First-principles data

Calculations on a (101) slab of Hf$_{5}$RhSb$_{2}$ (space group I4/mcm, no. 140) (film thickness 7.3 Å) with HSE06 (remark: doubtful: it includes the strain energy of another functional's geometry) yield a γ$_{surf}$ of 1.60 J/m^2.

Calculations on a (010) slab of Sr$_{2}$ZnAl$_{3}$ (space group Cm, no. 8) (film thickness 11.7 Å) with PET-OMat-S (machine-learned potential) yield a γ$_{surf}$ of 0.73 J/m^2.

With HSE06, we obtain for a (10$\bar{1}$0) slab of Fe$_{3}$Al$_{2}$Ge (space group P6$_{3}$/mmc, no. 194) (film thickness 4.2 Å) (remark: doubtful: it includes the strain energy of another functional's geometry) a γ$_{surf}$ of 1.49 J/m^2.

With PBEsol, we obtain for a (001) slab of IrRh$_{8}$ (space group I4/mmm, no. 139) (film thickness 7.6 Å) a γ$_{surf}$ of 2.98 J/m^2.